We ran r2SCAN on Cr3W3B8 (space group P-1) (remark: doubtful) and found that its mixing energy relative to Cr₃B₄ and W₃B₄ in the Immm structure is -25.16 meV/atom.